## Ca2Zn3Al5 (P-4m2)
r2SCAN results
plasma energy: 4.70 eV
r.m.s. Fermi speed: 7.61 ×10⁵ m/s
ρλ: 18.3 ×10⁻¹⁶ Ω m²
smallest principal plasma frequency: 2.46 eV
highest plasma frequency ωp in any direction: 5.49 eV
resistivity × MFP along the best axis: 13.8 ×10⁻¹⁶ Ω m²

## ScTi2 (Cmcm, orthorhombic)
r2SCAN results
imaginary part of the interband dielectric function at 0.5 eV: 52
imaginary part of the interband dielectric function at 0.75 eV: 45
imaginary part of the interband dielectric function at 1 eV: 33
imaginary part of the interband dielectric function at 1.25 eV: 31
imaginary part of the interband dielectric function at 1.5 eV: 30
imaginary part of the interband dielectric function at 2 eV: 24

## Y2SnGe2 (Cmmm), 119Sn Mössbauer spectrum
r2SCAN results
Sn Mössbauer shift δ (w.r.t. CaSnO3 or SnO2): 2.33 mm/s
Sn quadrupole splitting: -1.36 mm/s
principal EFG component Vzz at the Sn site: 15.9 ×10²¹ V/m²
(Vxx − Vyy)/Vzz at the Sn site: 0.47

## Pd2TaIn (P4/mmm, tetragonal)
r2SCAN results
DOS at the Fermi level (SOC included): 0.64 per eV per atom

## Rb2PbO3 (Pnma)
r2SCAN results
principal EFG component Vzz at the Rb site: 3.99 ×10²¹ V/m²
(Vxx − Vyy)/Vzz at the Rb site: 0.10
modulus of the rubidium nuclear quadrupole coupling e²Qq/h: 12.9 MHz
frequency of the uppermost Rb NQR line: 6.46 MHz
principal EFG component Vzz at the Pb site: -18.6 ×10²¹ V/m²
(Vxx − Vyy)/Vzz at the Pb site: 0.46

## Li2AgPuCl8 (P-1, triclinic)
r2SCAN+rVV10 results
average volume per atom: 23.6 Å³/atom

## KTl3Cr2O8 (P-3m1, trigonal)
r2SCAN results
formation energy: -1.69 eV per atom

## AgAu5Sn6 (C2/m, monoclinic)
r2SCAN results
average volume per atom: 22.6 Å³/atom

## breathing pyrochlore LiInCr4S8
r2SCAN results
saturation magnetic polarisation Js: 0.53 T

## La6RuRhPt2 (R3, rhombohedral)
r2SCAN results
single-crystal elastic constant C15: 0.6 GPa

## Rb2MgFeH6 (P-3m1, trigonal)
r2SCAN results
calculated bandgap: 1.98 eV

## YInBi2 (P4/mmm)
r2SCAN+rVV10 results
imaginary part of the interband dielectric function at 3 eV: 14
imaginary part of the interband dielectric function at 5 eV: 6.6

## Ba2Te2S5 (P-1, triclinic)
r2SCAN+rVV10 shifted to the HSE06 gap results
n∞: 2.95
ε∞: 8.73
long-wavelength birefringence: 1.622
birefringence (λ = 589 nm): 1.384
absorption threshold for vertical transitions at α = 1 μm⁻¹: 1.35 eV
calculated onset energy in excess of the band gap Eg: 0.21 eV

## Zn2Al2Sn (I4/mmm, tetragonal), 119Sn Mössbauer spectroscopy
r2SCAN results
Sn Mössbauer shift δ (w.r.t. CaSnO3 or SnO2): 2.84 mm/s
Sn quadrupole splitting: -0.10 mm/s

## K2PbCu(NO2)6 (Fmmm)
r2SCAN results
single-crystal elastic constant C11: 74.0 GPa
single-crystal elastic constant C12: 23.8 GPa
single-crystal elastic constant C13: 14.4 GPa
single-crystal elastic constant C22: 72.5 GPa
single-crystal elastic constant C23: 14.5 GPa
single-crystal elastic constant C33: 61.9 GPa

## La7RuPt4 (Cm, monoclinic)
r2SCAN results
average Bader charge of La: 1.32 e
average Bader charge of Ru: -1.75 e
average Bader charge of Pt: -1.87 e